{"formula": "Mo", "sg": "Im-3m", "case": "Cr on Mo's site at the 1/2⟨111⟩ 71° mixed dislocation, Burgers vector 1/2⟨111⟩, line along ⟨111⟩, glide plane (110), one defect per 8.1 Å of line", "xc": "DFT (PBEsol)", "shortest interatomic distance to Cr in the bulk crystal [Å]": 2.68, "Lowdin charge of Cr, bulk [e]": 0.32}